Computed values

VTeF₂ (P2/c) / r2SCAN+U+rVV10 / electrons per atom (filled shells, F 2p): 5.6 / band centre from the Fermi level (filled shells, F 2p): -6.66 eV
K5Ni3N3 (P-62m) / r²SCAN / nearest neighbours (Ni–N): 1.72 Å / nearest neighbours (K–N): 2.85 Å
MgPdCu (Cm) / r²SCAN / electrons per atom (filled shells, Pd 4d): 9.6 / band centre from the Fermi level (filled shells, Pd 4d): -3.23 eV / electrons per atom (filled shells, Cu 3d): 9.8 / band centre from the Fermi level (filled shells, Cu 3d): -2.88 eV
CaPtAu₃ (Cmcm) / r²SCAN / interband ε2 (3 eV): 10 / interband ε2 (5 eV): 5.4
Gd₃InS₆ (Pnnm) / r²SCAN / energy above hull: 0.0 meV/atom / cohesive energy: 5.18 eV/atom / density: 5.91 g/cm³
Sr₂TiIrO₆ (Fm3̄m), 193Ir Mössbauer spectrum / r²SCAN / isomer shift against Ir metal (Ir): -0.94 mm/s / quadrupole splitting (Ir): 0.00 mm/s
CsKAgI₃ (P2₁/m) / r2SCAN+rVV10 / electrons per atom (filled shells, Cs 5p): 6.0 / band centre from the valence band top (filled shells, Cs 5p): -7.33 eV / electrons per atom (filled shells, K 3p): 6.0 / band centre from the valence band top (filled shells, K 3p): -12.48 eV / electrons per atom (filled shells, Ag 4d): 9.9 / band centre from the valence band top (filled shells, Ag 4d): -2.76 eV
Ti₄Fe₃Co (Pmmm) / r²SCAN / electrons per atom (filled shells, Ti 3d): 2.9 / band centre from the Fermi level (filled shells, Ti 3d): -2.19 eV / electrons per atom (filled shells, Fe 3d): 7.0 / band centre from the Fermi level (filled shells, Fe 3d): -1.88 eV / electrons per atom (filled shells, Co 3d): 7.8 / band centre from the Fermi level (filled shells, Co 3d): -2.48 eV
Sc2FeRuRh4B2 (P4/mbm) / r²SCAN / nearest neighbours (Rh–B): 2.19 Å / nearest neighbours (Ru–B): 2.21 Å / nearest neighbours (Fe–Rh): 2.59 Å / nearest neighbours (Sc–B): 2.67 Å
PrCuAl₃ (I4mm) / r²SCAN / colour CIELAB (L*): 80 / colour CIELAB (a*): 0.00 / colour CIELAB (b*): 0.00 / colour CIELAB (C*): 0.00
Pd₅GaAs (P4/mmm) / r²SCAN / shear modulus: 65.3 GPa / Young's modulus: 174 GPa / Poisson ratio: 0.33 / density: 10.4 g/cm³ / hydrostatic bulk modulus: 169 GPa / universal anisotropy index: 0.29
Rh₇Pd (Fm3̄m) / r²SCAN / field gradient Vzz (Pd): 0.00 ×10²¹ V/m²
Ru₃ZnAl₄ (P4/mmm) / r²SCAN / resistivity times mean free path along worst axis: 24.5 ×10⁻¹⁶ Ω m²
Ba₂Au₄SnSb₃ (P4̄m2) / r2SCAN+rVV10 / interband ε2 (0.5 eV): 73 / interband ε2 (0.75 eV): 33 / interband ε2 (1 eV): 22 / interband ε2 (1.25 eV): 13 / interband ε2 (1.5 eV): 13 / interband ε2 (2 eV): 16
K₂ZnBr₄ (P2₁) / HSE06 / computed band gap: 5.03 eV
Li4Pb3O8 (R-3m) / HSE06 / computed band gap: 2.37 eV